Calculated properties

[hybrid DFT (HSE06)] scandium vanadium oxide (ScV₂O₆) (Cm, No. 8): mean atomic volume = 13.6 Å3/atom
[DFT (r2SCAN)] gallium titanium nitride (GaTi₈N₄) (I4/m, No. 87): mean atomic volume = 12.5 Å3/atom
[DFT (r2SCAN)] TbCoGa4Ge (P4/mmm): mean atomic volume = 17.1 Å3/atom
[DFT (r2SCAN)] Mg2Al2Te2S3 (P-3m1): mean atomic volume = 24.7 Å3/atom
[DFT (r2SCAN)] Sb₃AsTe₃ (R3̄m, No. 166): mean atomic volume = 31.7 Å3/atom
[DFT (r2SCAN)] Ba-Ga-Al compound Ba₃Ga₂Al₃ (P6₃/mmc, No. 194): mean atomic volume = 28.2 Å3/atom
[r²SCAN+rVV10] sodium indium chloride (Na₂InCl₅) (Cmcm, No. 63): mean atomic volume = 27.7 Å3/atom
[DFT (r2SCAN)] AgZn2GaSe4 (I-4): mean atomic volume = 23.8 Å3/atom